crystal & symmetry & method & result \\
\hline
Ba2Ni2Cu & Immm & r2SCAN meta-GGA & Ba 5d projected DOS at the Fermi level (states/eV per Ba atom) 0.34; Ni 3d projected DOS at the Fermi level (states/eV per Ni atom) 0.33; Cu 3d projected DOS at the Fermi level (states/eV per Cu atom) 0.084 \\
orthorhombic CuGe$_3$La & #65 & r2SCAN meta-GGA & La 5d projected DOS at the Fermi level (states/eV per La atom) 0.35; La 4f projected DOS at the Fermi level (states/eV per La atom) 0.11; Cu 3d projected DOS at the Fermi level (states/eV per Cu atom) 0.091; Ge 4s projected DOS at the Fermi level (states/eV per Ge atom) 0.053; Ge 4p projected DOS at the Fermi level (states/eV per Ge atom) 0.24 \\
triclinic AgInSn & #1 & r2SCAN meta-GGA & Ag 4d projected DOS at the Fermi level (states/eV per Ag atom) 0.053; In 5s projected DOS at the Fermi level (states/eV per In atom) 0.12; In 5p projected DOS at the Fermi level (states/eV per In atom) 0.26; Sn 5s projected DOS at the Fermi level (states/eV per Sn atom) 0.081; Sn 5p projected DOS at the Fermi level (states/eV per Sn atom) 0.39 \\
orthorhombic Au$_3$Mn$_2$Pd$_7$ & #69 & r2SCAN meta-GGA & Mn 3d projected DOS at the Fermi level (states/eV per Mn atom) 0.15; Pd 4d projected DOS at the Fermi level (states/eV per Pd atom) 0.59; Au 5d projected DOS at the Fermi level (states/eV per Au atom) 0.13 \\
tetragonal CrNi$_2$Pt$_9$ & #123 & r2SCAN meta-GGA & Cr 3d projected DOS at the Fermi level (states/eV per Cr atom) 1.31; Ni 3d projected DOS at the Fermi level (states/eV per Ni atom) 1.78; Pt 5d projected DOS at the Fermi level (states/eV per Pt atom) 1.06 \\
monoclinic Ga$_2$Ge$_4$Sr$_3$ & #12 & r2SCAN meta-GGA & Sr 4d projected DOS at the Fermi level (states/eV per Sr atom) 0.052; Ga 4s projected DOS at the Fermi level (states/eV per Ga atom) 0.015; Ga 4p projected DOS at the Fermi level (states/eV per Ga atom) 0.023; Ge 4s projected DOS at the Fermi level (states/eV per Ge atom) 0.005; Ge 4p projected DOS at the Fermi level (states/eV per Ge atom) 0.091 \\
orthorhombic La$_2$N$_4$P & #62 & r2SCAN meta-GGA & La 5d projected DOS at the Fermi level (states/eV per La atom) 0.12; La 4f projected DOS at the Fermi level (states/eV per La atom) 0.071; P 3p projected DOS at the Fermi level (states/eV per P atom) 0.007; N 2p projected DOS at the Fermi level (states/eV per N atom) 0.62 \\
HfRh5Ga4 & P4/mmm & r2SCAN meta-GGA & Hf 5d projected DOS at the Fermi level (states/eV per Hf atom) 0.60; Rh 4d projected DOS at the Fermi level (states/eV per Rh atom) 0.30; Ga 4s projected DOS at the Fermi level (states/eV per Ga atom) 0.043; Ga 4p projected DOS at the Fermi level (states/eV per Ga atom) 0.10 \\
hexagonal Al$_3$AuNiRhZr$_3$ & #174 & r2SCAN meta-GGA & Zr 4d projected DOS at the Fermi level (states/eV per Zr atom) 0.40; Ni 3d projected DOS at the Fermi level (states/eV per Ni atom) 0.20; Rh 4d projected DOS at the Fermi level (states/eV per Rh atom) 0.19; Au 5d projected DOS at the Fermi level (states/eV per Au atom) 0.076; Al 3p projected DOS at the Fermi level (states/eV per Al atom) 0.13 \\
tetragonal BaGa$_2$MgRu & #123 & r2SCAN meta-GGA & Ba 5d projected DOS at the Fermi level (states/eV per Ba atom) 0.62; Ru 4d projected DOS at the Fermi level (states/eV per Ru atom) 0.25; Ga 4s projected DOS at the Fermi level (states/eV per Ga atom) 0.006; Ga 4p projected DOS at the Fermi level (states/eV per Ga atom) 0.21 \\
monoclinic MgS$_4$Zr$_2$ & #10 & r2SCAN meta-GGA & Zr 4d projected DOS at the Fermi level (states/eV per Zr atom) 0.94; S 3p projected DOS at the Fermi level (states/eV per S atom) 0.11 \\
Si64Se & P-43m & r2SCAN meta-GGA & Si 3p projected DOS at the Fermi level (states/eV per Si atom) 0.056; Se 4p projected DOS at the Fermi level (states/eV per Se atom) 1.68 \\
monoclinic AgCaIn$_3$ & #11 & r2SCAN meta-GGA & Ca 3d projected DOS at the Fermi level (states/eV per Ca atom) 0.33; Ag 4d projected DOS at the Fermi level (states/eV per Ag atom) 0.042; In 5s projected DOS at the Fermi level (states/eV per In atom) 0.067; In 5p projected DOS at the Fermi level (states/eV per In atom) 0.31 \\
monoclinic CrIrSe$_4$ & #14 & r2SCAN meta-GGA & Cr 3d projected DOS at the Fermi level (states/eV per Cr atom) 0.54; Ir 5d projected DOS at the Fermi level (states/eV per Ir atom) 0.41; Se 4p projected DOS at the Fermi level (states/eV per Se atom) 0.29 \\
monoclinic Ga$_2$PaRu & #11 & r2SCAN meta-GGA & Pa 6d projected DOS at the Fermi level (states/eV per Pa atom) 0.52; Pa 5f projected DOS at the Fermi level (states/eV per Pa atom) 1.14; Ru 4d projected DOS at the Fermi level (states/eV per Ru atom) 0.31; Ga 4s projected DOS at the Fermi level (states/eV per Ga atom) 0.071; Ga 4p projected DOS at the Fermi level (states/eV per Ga atom) 0.22 \\
Sc4Ga5Al & P4/m & r2SCAN meta-GGA & Sc 3d projected DOS at the Fermi level (states/eV per Sc atom) 0.74; Ga 4s projected DOS at the Fermi level (states/eV per Ga atom) 0.032; Ga 4p projected DOS at the Fermi level (states/eV per Ga atom) 0.25; Al 3p projected DOS at the Fermi level (states/eV per Al atom) 0.16 \\
HfBe13 & Fm-3c & r2SCAN meta-GGA & Hf 5d projected DOS at the Fermi level (states/eV per Hf atom) 0.77 \\
tetragonal Ag$_{15}$In$_4$Sn & #123 & r2SCAN meta-GGA & Ag 4d projected DOS at the Fermi level (states/eV per Ag atom) 0.043; In 5s projected DOS at the Fermi level (states/eV per In atom) 0.097; In 5p projected DOS at the Fermi level (states/eV per In atom) 0.51; Sn 5s projected DOS at the Fermi level (states/eV per Sn atom) 0.086; Sn 5p projected DOS at the Fermi level (states/eV per Sn atom) 0.59 \\
monoclinic CoCuPdZr$_2$ & #11 & r2SCAN meta-GGA & Zr 4d projected DOS at the Fermi level (states/eV per Zr atom) 0.91; Co 3d projected DOS at the Fermi level (states/eV per Co atom) 0.62; Pd 4d projected DOS at the Fermi level (states/eV per Pd atom) 0.15; Cu 3d projected DOS at the Fermi level (states/eV per Cu atom) 0.095 \\
monoclinic Cu$_2$Ga$_4$La$_3$ & #8 & r2SCAN meta-GGA & La 5d projected DOS at the Fermi level (states/eV per La atom) 0.64; La 4f projected DOS at the Fermi level (states/eV per La atom) 0.078; Cu 3d projected DOS at the Fermi level (states/eV per Cu atom) 0.096; Ga 4s projected DOS at the Fermi level (states/eV per Ga atom) 0.022; Ga 4p projected DOS at the Fermi level (states/eV per Ga atom) 0.35 \\
monoclinic Ag$_5$Ga$_4$Zn$_2$ & #12 & r2SCAN meta-GGA & Ag 4d projected DOS at the Fermi level (states/eV per Ag atom) 0.050; Zn 3d projected DOS at the Fermi level (states/eV per Zn atom) 0.007; Ga 4s projected DOS at the Fermi level (states/eV per Ga atom) 0.074; Ga 4p projected DOS at the Fermi level (states/eV per Ga atom) 0.35 \\
orthorhombic CoN$_4$Nb$_2$Sr & #63 & r2SCAN meta-GGA & Sr 4d projected DOS at the Fermi level (states/eV per Sr atom) 0.022; Co 3d projected DOS at the Fermi level (states/eV per Co atom) 0.26; Nb 4d projected DOS at the Fermi level (states/eV per Nb atom) 0.17; N 2p projected DOS at the Fermi level (states/eV per N atom) 0.053 \\
tetragonal Cu$_3$Ge$_4$La$_2$Sn & #115 & r2SCAN meta-GGA & Ge 4p projected DOS at the Fermi level (states/eV per Ge atom) 0.23 \\
triclinic In$_2$LaY$_2$ & #2 & r2SCAN meta-GGA & La 5d projected DOS at the Fermi level (states/eV per La atom) 0.70; La 4f projected DOS at the Fermi level (states/eV per La atom) 0.059; Y 4d projected DOS at the Fermi level (states/eV per Y atom) 0.64; In 5s projected DOS at the Fermi level (states/eV per In atom) 0.022; In 5p projected DOS at the Fermi level (states/eV per In atom) 0.29 \\
hexagonal PtSnSr & #189 & r2SCAN meta-GGA & Sr 4d projected DOS at the Fermi level (states/eV per Sr atom) 0.36; Pt 5d projected DOS at the Fermi level (states/eV per Pt atom) 0.22; Sn 5s projected DOS at the Fermi level (states/eV per Sn atom) 0.024; Sn 5p projected DOS at the Fermi level (states/eV per Sn atom) 0.52 \\
Ho4Ni2InGe4 & C2/m & r2SCAN meta-GGA & Ho 5d projected DOS at the Fermi level (states/eV per Ho atom) 0.34; Ni 3d projected DOS at the Fermi level (states/eV per Ni atom) 0.39; In 5s projected DOS at the Fermi level (states/eV per In atom) 0.013; In 5p projected DOS at the Fermi level (states/eV per In atom) 0.15; Ge 4s projected DOS at the Fermi level (states/eV per Ge atom) 0.012; Ge 4p projected DOS at the Fermi level (states/eV per Ge atom) 0.16 \\
tetragonal B$_2$Rh$_2$Sr & #139 & r2SCAN meta-GGA & Sr 4d projected DOS at the Fermi level (states/eV per Sr atom) 0.15; Rh 4d projected DOS at the Fermi level (states/eV per Rh atom) 0.10; B 2p projected DOS at the Fermi level (states/eV per B atom) 0.12 \\
rhombohedral Cu$_3$Pd$_4$ & #166 & r2SCAN meta-GGA & Pd 4d projected DOS at the Fermi level (states/eV per Pd atom) 0.91; Cu 3d projected DOS at the Fermi level (states/eV per Cu atom) 0.27 \\
orthorhombic CdInLi$_6$ & #38 & r2SCAN meta-GGA & Cd 4d projected DOS at the Fermi level (states/eV per Cd atom) 0.006; In 5s projected DOS at the Fermi level (states/eV per In atom) 0.052; In 5p projected DOS at the Fermi level (states/eV per In atom) 0.91 \\
cubic Nb$_6$PtSn & #200 & r2SCAN meta-GGA & Nb 4d projected DOS at the Fermi level (states/eV per Nb atom) 1.44; Pt 5d projected DOS at the Fermi level (states/eV per Pt atom) 0.66; Sn 5s projected DOS at the Fermi level (states/eV per Sn atom) 0.038; Sn 5p projected DOS at the Fermi level (states/eV per Sn atom) 0.24 \\
La8Ir3PTe4 & R-3m & r2SCAN+rVV10 & La 5d projected DOS at the Fermi level (states/eV per La atom) 0.82; La 4f projected DOS at the Fermi level (states/eV per La atom) 0.077; Ir 5d projected DOS at the Fermi level (states/eV per Ir atom) 0.11; P 3p projected DOS at the Fermi level (states/eV per P atom) 0.18; Te 5s projected DOS at the Fermi level (states/eV per Te atom) 0.010; Te 5p projected DOS at the Fermi level (states/eV per Te atom) 0.13 \\
tetragonal ordered Ti$_3$Ga$_{0.75}$Al$_{0.25}$ & #123 & r2SCAN meta-GGA & Ti 3d projected DOS at the Fermi level (states/eV per Ti atom) 0.98; Ga 4s projected DOS at the Fermi level (states/eV per Ga atom) 0.013; Ga 4p projected DOS at the Fermi level (states/eV per Ga atom) 0.18; Al 3p projected DOS at the Fermi level (states/eV per Al atom) 0.16 \\